First-principles data

At the r2SCAN + spin-orbit coupling level, C13H13NO3 (space group P-1) shows a valence spin splitting of 0.00 meV, a valence spin splitting coefficient α of 0.00 eV Å, a conduction spin splitting of 0.00 meV and a conduction spin splitting coefficient α of 0.00 eV Å. According to r2SCAN + spin-orbit coupling, Sc3BiNa4S8 (space group R-3m) has a valence spin splitting of 0.00 meV, a valence spin splitting coefficient α of 0.00 eV Å, a conduction spin splitting of 0.00 meV and a conduction spin splitting coefficient α of 0.00 eV Å. According to r2SCAN + spin-orbit coupling, C16H17N (space group P21) has a valence spin splitting of 0.00 meV and a conduction spin splitting of 0.00 meV. At the r2SCAN + spin-orbit coupling level, BePo (space group P63mc) shows a valence spin splitting of 0.00 meV and a conduction spin splitting of 3 meV.